DFT results

We ran PBEsol on HSE06 geometries on an O vacancy (charge 0; 1.7 Å into the amorphous SiO2 from the interface at the C face (000-1) of 4H-SiC; nearest its centre are Si at 1.4 Å, Si at 1.4 Å and O at 2.3 Å) in a stack of SiO2 on the polar faces of 4H-SiC (model 3) (remark: atoms' shifts narrowly missed their lab check; one small model of the interface) and found that its defect-induced C 1s BE shift in the initial-state approximation (one atom, 3.4 Å from the defect center) is 0.02 eV, its defect-induced Si 2p BE shift in the initial-state approximation (one atom, 3.5 Å from the defect center) is 0.00 eV, its defect-induced O 1s BE shift in the initial-state approximation (one atom, 3.6 Å from the defect center) is 0.01 eV and its defect-induced Si 2p BE shift in the initial-state approximation (one atom, 3.8 Å from the defect center) is 0.04 eV.